First-principles data

monoclinic PbGeSSe (Pm) by rev-vdW-DF2 => mean electron mass 0.35 electron masses
rhombohedral ZnSiN₂ (R3m) by revTPSS => mean electron mass 0.23 electron masses
rhombohedral AlGa₂InO₆ (R3) by PBEsol => mean electron mass 0.25 electron masses
trigonal MoWSeSTe₂ (P3m1) by GLLB-SC (remark: doubtful) => mean electron mass 0.86 electron masses
hexagonal Al₂SeS (P-6m2), biaxially strained by +4.5% in the (0001) plane by r2SCAN+D4 (remark: doubtful) => mean electron mass 0.64 electron masses
β-NaS (P6₃/mmc), biaxially strained by +2% in the (0001) plane by GLLB-SC => mean electron mass 0.65 electron masses
tetragonal Ti₂SrCaO₆ (P4/mmm), under 1.5 GPa pressure by PBE => mean electron mass 0.57 electron masses
trigonal AlInSb₂ (P3m1), ε_[11-20] = +2%, uniaxial by LDA => mean electron mass 0.09 electron masses
rhombohedral SnSrO₂ (R3m) by PBE (remark: doubtful) => mean electron mass 0.60 electron masses
monoclinic PbGe₃S₄ (Cm) by PBEsol => mean electron mass 0.22 electron masses
monoclinic ZnMgO₂ (Cm), ε_[100] = +0.75%, uniaxial by PBE => mean electron mass 0.26 electron masses
monoclinic K₂As₄S₇ (C2/c), lattice fixed to that of K₂Sb₄S₇ by PBEsol (remark: doubtful) => mean electron mass 1.39 electron masses
monoclinic Sn₂GeSiO₈ (P2/m) by PBEsol => mean electron mass 0.23 electron masses
monoclinic Ga₂SrO₄ (Cc) by PBEsol => mean electron mass 0.35 electron masses
tetragonal AlSi₂TaO₈ (I-4m2), lattice fixed to that of ScSi₂TaO₈ by PBEsol => mean electron mass 1.30 electron masses
AlBNAs (R3m) by LDA (remark: doubtful: the gap is so narrow that the bands may be inverted) => mean electron mass 0.34 electron masses
rhombohedral Tl₃AsSe₃ (R3m), biaxially strained by +2% in the (10-10) plane by PBE => mean electron mass 0.43 electron masses
monoclinic InAlN₂ (Cm) by LDA => mean electron mass 0.17 electron masses
rhombohedral NaSbF₄ (R-3m) by r2SCAN+D3(BJ) (remark: doubtful) => mean electron mass 1.42 electron masses
chalcopyrite BeSiAs₂ by PBE (remark: doubtful) => mean electron mass 0.32 electron masses
Pb3Ti2SnO9 (Cm), +1.5% biaxial strain in the (001) plane by PBE => mean electron mass 0.97 electron masses
CaCdZnTe3 (P3m1) by GLLB-SC => mean electron mass 0.13 electron masses
trigonal GaInN₂ (P3m1), ε_[0001] = -0.5%, uniaxial by PBEsol (remark: doubtful: the gap is so narrow that the bands may be inverted) => mean electron mass 0.05 electron masses
rhombohedral BiSb₃Se₄Te₂ (R3m) by LDA (remark: doubtful: the gap is so narrow that the bands may be inverted) => mean electron mass 0.12 electron masses